First-principles data

## monoclinic In<sub>2</sub>Ga<sub>3</sub>AlNP<sub>5</sub> in Cm, No. 8
r2SCAN0 results
formation energy referenced to the Cm phases of In<sub>5</sub>AlNP<sub>5</sub> and Ga<sub>5</sub>AlNP<sub>5</sub>: -12.37 meV per atom